Calculated properties

* amorphous mixed oxide of indium, gallium and zinc in the atomic proportions 4:1:1, O atom (neighbours Ga at 1.90 Å (which has 5 O), In at 2.12 Å (5 O), In at 2.17 Å (5 O), In at 2.35 Å (5 O); 3.16 Å from the defect) at an O vacancy (charge +2; the missing O was bonded to 2 In and 2 Zn; nearest metals In at 2.0 Å, Zn at 2.4 Å, In at 2.7 Å, Zn at 2.8 Å and In at 3.4 Å), 1 eV smearing, energy calibration from the experimental ZnO peak position: r2SCAN with a full core hole (remark: not checked against measurements; a learned potential made the glass; includes a lasting rearrangement of the glass) maximum cross-section σ$_{max}$ of the 1st of 3 O K-edge absorption peaks 0.93 Mb, σ$_{peak}$ (O K-edge, 2nd of 3 peaks) 0.68 Mb, O K-edge NEXAFS cross section at the 3rd of 3 maxima 0.67 Mb
* a-GaZnO (Ga:Zn = 2:1), Zn atom (neighbours O at 1.93, 1.93, 1.95 and 2.15 Å; nearest metal Zn at 3.02 Å), quenched, defect-free, sample ID 2: HSE06 ΔSCF on r2SCAN geometries (remark: not checked against measurements; a learned potential made the glass) Zn 2p binding energy relative to the average for zinc in the defect-free film -0.12 eV
* cubic In$_{2}$O$_{3}$ (Ia-3) doped with 1.9×10²¹ cm⁻³ Ti (6.25% of the In sites), neutral impurity under periodic boundary conditions, site surrounded by 6 O, site-symmetry group 2, cell held at the undoped r2SCAN lattice, without spin-orbit coupling: TASK on r2SCAN geometries (remark: not checked against measurements; another form is close in energy, and other methods may prefer it; dopant states pin the Fermi level, so the carrier count is an estimate) mean energy of the third-lowest Ti d level in the conduction band (above the valence band edge) 6.20 eV, bottom of the third-lowest Ti d level in the conduction band (above the valence band edge) 5.75 eV, top of the third-lowest Ti d level in the conduction band (above the valence band edge) 6.87 eV, filling of the third-lowest Ti d level in the conduction band 0.0 %, share on Ti of the third-lowest Ti d level in the conduction band 48 %
* monoclinic gallium oxide, Pt$_{i}$ defect: G0W0@r2SCAN + r2SCAN relaxation energies (remark: a lower state may be missing; spin-orbit coupling matters here, and is left out; less sure for a partly filled d or f shell; the host's gap may be too narrow; not converged with the cell's size; not checked against measurements) charge-state transition level (0/2+) referenced to the VBM 2.75 eV
* α-quartz silica (P3$_{2}$21), B$_{Si}$–Hf$_{Si}$ center, net charge -1 e: r2SCAN meta-GGA O Bader charge (one atom, 0.7 Å from the defect center) -1.38 e, O Bader charge (one atom, 2.0 Å from the defect center) -1.60 e, O Bader charge (one atom, 2.5 Å from the defect center) -1.60 e, O Bader charge (one atom, 2.6 Å from the defect center) -1.45 e, O Bader charge (one atom, 2.7 Å from the defect center) -1.60 e, O Bader charge (one atom, 2.9 Å from the defect center) -1.45 e
* calcium fluoride (CaF$_{2}$) (Fm$\bar{3}$m), F$_{i}$ defect, energetically preferred configuration in each charge state: HSE06 hybrid DFT (remark: not checked against measurements) triply degenerate eigenvalue of the elastic dipole tensor (q = -1, E$_{F}$ = E$_{v}$, > 0 for dilatation of the crystal) 4.8 eV
* SnHI$_{2}$⁺ + H + 2e⁻ channel in electron ionization of gaseous SnH$_{2}$I$_{2}$: PBE0-D3(BJ)//ωB97X-D3(BJ) (remark: not checked against measurements) thermochemical threshold E$_{th}$(0 K) 10.36 eV
* 4H-SiC (P63mc), vacancy of Si, 4H polytype, charge -2, spin 1, on the quasi-cubic site of Si, about Cs symmetry, nucleus: Si with 4 C at 1.82 to 1.90 Å, 3.69 Å from the atom with the most spin, mean of 2 alike: r2SCAN on HSE06 geometries (remark: not fully relaxed) N↑ − N↓ in the atom's Voronoi cell 0.005 electrons
* reaction Sc(CH3CH(CH2)CH3)I2* → Sc(CH3C(CH2)CH3)I2* + H* on Al/Sc-terminated Al3Sc(111): harmonic transition-state theory on rev-vdW-DF2 (remark: this method missed its lab check on barriers; the barrier may be too low, as DFT didn't follow the whole path) log10(k$_{f}$/s⁻¹) at 200 °C 7.7, log10(k$_{f}$/s⁻¹) at 300 °C 8.6, log10(k$_{f}$/s⁻¹) at 400 °C 9.3, log10 of the backward rate constant in site⁻¹ s⁻¹ at 300 °C and unit coverages 7.1
* La-Ta co-doped m-ZrO$_{2}$ (P21/c), 3.12 cat% La and 3.12 cat% Ta, stress-free, Zr$_{30}$LaTaO$_{64}$ SQS supercell, one configuration: r2SCAN+rVV10 mass per unit volume 6.012 g cm⁻³, effective polar vibrational mode frequency 341 cm⁻¹
* wurtzite gallium nitride (P6$_{3}$mc), F$_{N}$ defect, charge +1, spin 1/2, about Cs symmetry, nucleus: N with 4 Ga at 1.91 to 1.97 Å, 3.77 Å from the atom with the most spin, mean of 2 alike: r2SCAN on HSE06 geometries (remark: this charge is never the stable one; in a test radical the isotropic part was over 25% off the all-electron value) a$_{iso}$(¹⁴N) 7.03 MHz, axial part b of the ¹⁴N hyperfine interaction (A∥ = a$_{iso}$ + 2b) 0.76 MHz
* amorphous InGaZnO$_{4}$ with a low mass density of 5.24 g cm⁻³, In atom (bonded to 5 O; 2.72 Å from the defect) at an O vacancy holding two H (charge +2; as one H on metal and a hydroxyl; the missing O was bonded to 2 In and 2 Zn; nearest metals Zn at 1.9 Å, Zn at 2.0 Å, In at 2.3 Å, In at 2.7 Å and Ga at 3.5 Å): r2SCAN meta-GGA (remark: not checked against measurements; a learned potential made the glass; without the cell's charged background, about 0.2 eV higher per unit of positive charge; with the core hole its sign may differ) initial-state ΔBE(In 1s) vs. the In mean in the defect-free film 0.29 eV, defect-induced initial-state shift in the In 1s binding energy of the same atom -0.24 eV
* an isolated pair of neutral Si and In atoms, lowest electronic state found, classical scattering by the repulsive part of the potential, Si striking In at rest, by laboratory energy: scalar-relativistic r2SCAN (remark: not checked against measurements) elastic stopping cross section at 124 eV 150 eV Å², elastic stopping cross section at 373 eV 276 eV Å², elastic stopping cross section at 1245 eV 474 eV Å², elastic stopping cross section at 3734 eV 679 eV Å²
* isolated neutral Ne–Mn diatomic system, lowest state found, head-on (180° c.m. scattering), c.m. energies: scalar-relativistic LDA (remark: not checked against measurements) closest-approach distance at 1000 eV 0.4022 angstrom, closest-approach distance at 3000 eV 0.2537 angstrom
* EtOH adsorbed on Co(0001), with a full layer of H in fcc hollows, coverage 1.19 per nm², intact: r2SCAN+rVV10 (remark: not checked against measurements) adsorption energy E$_{ads}$ (negative = exothermic) -0.34 eV
* an adlayer of CN on Si-terminated Mo3Si(110), 1.35 nm² cell: rev-vdW-DF2 (remark: not checked against measurements; the surface itself rearranges; at best metastable in rev-vdW-DF2) adlayer energy of formation normalized per adsorbate, 11.8 adsorbates per nm², reference gases CH$_{4}$, NH$_{3}$ and H$_{2}$ 2.85 eV, adlayer energy of formation normalized per adsorbate, 12.6 adsorbates per nm², reference gases CH$_{4}$, NH$_{3}$ and H$_{2}$ 2.89 eV, adlayer energy of formation normalized per adsorbate, 14.8 adsorbates per nm², reference gases CH$_{4}$, NH$_{3}$ and H$_{2}$ 3.15 eV
* gas-phase oxidative addition Ru(C2H5)Cp(CO) + H2 → RuH2(C2H5)Cp(CO): transition-state theory with Eckart tunneling on r2SCAN-D4//ωB97X-D3(BJ) (remark: the same calculation in ωB97M-V missed its lab check on rates; part of the path wasn't followed, so the barrier may be higher; a lower saddle may exist; one step's saddle wasn't found in DFT; may be far slower at low pressure) log10 of the high-pressure-limit rate constant (cm³ molecule⁻¹ s⁻¹) at 100 °C -18.2, log10 of the high-pressure-limit rate constant (cm³ molecule⁻¹ s⁻¹) at 200 °C -16.4, log10 of the high-pressure-limit rate constant (cm³ molecule⁻¹ s⁻¹) at 300 °C -15.2, log10 of the high-pressure-limit rate constant (cm³ molecule⁻¹ s⁻¹) at 400 °C -14.4
* Si–Si scission by aqueous N(CH$_{3}$)$_{4}$⁺/OH⁻ in Si(SiH$_{3}$)F$_{2}$-SiH$_{3}$ (Si cluster model), microsolvated by 3 additional H2O, c(preassociated etchant) = 1 mol/L, associative path: r2SCAN-D4/SMD//B3LYP-D4 (remark: this method missed its lab check) Gibbs energy change ΔG for forming the prereaction complex from the separated reactants at 25 °C 27.6 kJ/mol, Gibbs free energy of the intermediate (adduct) relative to the separated reactants at 25 °C -53.0 kJ/mol, G(TS2) − G(separated reactants) for Si–Si cleavage with H transfer at 25 °C -9.2 kJ/mol, ΔG(separated reactants → product complex) at 25 °C -160.2 kJ/mol
* CH$_{3}$Cl adsorbate on the silicon-terminated (112) face of tetragonal-phase MoSi$_{2}$: rev-vdW-DF2 maximum C-H bond length within the adsorbate 1.10 angstrom, d_C–Cl of the adsorbed species 1.80 angstrom
* aqueous Si(OH)$_{3}$-OSiH$_{3}$ + H$_{2}$F$_{3}$⁻ reaction (Si–O cleavage, SiO$_{2}$ cluster model), 3 added explicit waters, c(etchant) = 1 mol/L, along the associative path: PBE0-D3(BJ)/SMD//B3LYP-D4 (remark: this method missed its lab check; in ωB97M-V/SMD it lies below a neighboring minimum, so is no barrier from that side) TS4 Gibbs energy ΔG referenced to the separate reactants at 25 °C (Si–O bond rupture) 43.0 kJ/mol
* wurtzite-structure AlN containing 16.7 at.% magnesium and 16.7 at.% silicon relative to total cations, (0001) film, -1% epitaxial strain, one Al$_{32}$Mg$_{8}$Si$_{8}$N$_{48}$ SQS supercell: r2SCAN+rVV10 Al effective coordination number 3.9, average bond length of Al 1.875 angstrom, Mg effective coordination number 3.9, average bond length of Mg 2.016 angstrom, Si effective coordination number 3.9, average bond length of Si 1.763 angstrom
* rock salt AlN with Er on 8.33% of the cation sites, stress-free, one quasi-random Al44Er4N48 cell: DFT (PBEsol) (remark: the same calculation in r2SCAN+rVV10 missed its lab check) relative energy with respect to the wurtzite phase 235.0 meV per formula unit
* gaseous SiH2ClBr, name: bromochlorosilane: ωB97X-D3(BJ) angle between two Si–H bonds 113 °
* extra hydrogen atom in an interstitial position near the Al$_{2}$O$_{3}$/SiC(0001) boundary (4H polytype), 3.7 Å into the amorphous Al2O3 from interface 1, the Si face, (0001), of 4H-SiC against Al2O3, bonded to 1 O at charge +1, bonded to 2 Al at charge -1, Fermi level at the VBM of 4H-SiC, against H2 molecules: HISS (remark: one site in one model; not checked against measurements) ΔE$_{f}$, charge state 0 2.35 eV
* gaseous trimethoxy(phenyl)silane (SiPh(OMe)3), C atom (bonded to H and 2 C; C-C 1.39 Å; the higher in binding energy of 2 such), isolated, in vacuum: HSE06 ΔSCF on r2SCAN+rVV10 geometries carbon 1s ionisation energy referred to the vacuum level and calibrated against one measured line 290.25 eV, C 1s CLS relative to C coordinated to 4 H in an isolated CH$_{4}$ molecule -0.59 eV
* single Cu adatom on Rh(1 ML, pseudomorphic)/Ir(111): DFT (PBEsol) (remark: not checked against measurements; the added element's arrangement is assumed) minimum activation energy for surface diffusion by hopping 0.130 eV
* CHNH$_{2}$* on Cu(111): rev-vdW-DF2 d$_{min}$(C–Cu), adsorbate C to surface Cu 2.02 angstrom, d_C–H of the adsorbed species 1.10 angstrom, d_C–N of the adsorbed species 1.34 angstrom, d_N–H of the adsorbed species 1.02 angstrom
* bond scission in a free AsCl$_{2}$(NCO) molecule to form AsCl$_{2}$ and NCO: PBE0-D3(BJ)//ωB97X-D3(BJ) (remark: not checked against measurements) bond strength (BDE, 0 K) 3.22 eV
* diamond-cubic Ge (Fd-3m), Li on Ge's site, charge -3, Li relaxed off the site, like an interstitial beside a vacancy, no free-carrier scattering, 1e20 defects/cm³, 300 K, relaxation-time approximation: HSE06 (partly with r2SCAN force constants) + T-matrix and Boltzmann transport (remark: the same calculation in r2SCAN missed its lab check on dopants that give free carriers; rough, as its electronic state depends on the k-points; rough, as an atom is too loosely held to be harmonic) phonon frequency at 50% cumulative lattice thermal conductivity 0.74 THz, mean free path below which phonons carry 50% of the heat 1300 nm
* (123) twin interface in C54-phase TiSi$_{2}$, cell setting with a < b < c: r2SCAN meta-GGA (remark: not checked against measurements; a lower structure may exist) γ$_{GB}$ 1.538 J m⁻², interfacial excess volume per unit area 0.35 angstrom
* defect complex of an oxygen vacancy and an added hydrogen atom near the a-HfO$_{2}$/a-InGaZnO$_{4}$ heterointerface, within non-crystalline HfO$_{2}$, 0.0 Å from interface no. 1: r2SCAN meta-GGA (remark: one site in one model; includes a wider rearrangement of the stack; a lower structure may be missing; the passivant doesn't stay bonded at the defect; its depth differs with its charge; not checked against measurements) energy required to remove the H atom to a free atom, with the Fermi level at the VBM of amorphous InGaZnO$_{4}$ 4.76 eV, binding energy of H relative to a free H atom (positive if bound), Fermi level at midgap of amorphous InGaZnO$_{4}$ 4.01 eV, energy required to remove the H atom to a free atom, with the Fermi level at the CBM of amorphous InGaZnO$_{4}$ 3.25 eV
* HCHO(a) → CH$_{2}$(a) + O(a) on the Ru(10$\bar{1}$5) facet: optB88-vdW//rev-vdW-DF2 (remark: not checked against measurements) Δ$_{r}$E for separately adsorbed species -0.84 eV